Simulation summary

A15 Nb3Ge, dilute-limit Ga incorporation by DFT-r2SCAN → heat of solution of Ga on Ge's site -1.09 eV, heat of solution of Ga on Ge's site at saturation 0.05 eV, change of volume by one atom of Ga on Ge's site 0.7 Å³